Computed values

Calculations on Al4Zn3Ca (space group P4/mmm) with DFT (r2SCAN) yield a density of states at the Fermi level of 0.27 per eV per atom.
With DFT (r2SCAN), we obtain for ZnIn (space group P21/m) a density of states at the Fermi level of 0.31 per eV per atom.
Calculations on FeCr4 (space group C2/m) with DFT (r2SCAN) yield a density of states at the Fermi level of 0.067 per eV per atom.
Calculations on Mo4VTi (space group C2/m) with DFT (r2SCAN) yield a density of states at the Fermi level of 0.65 per eV per atom.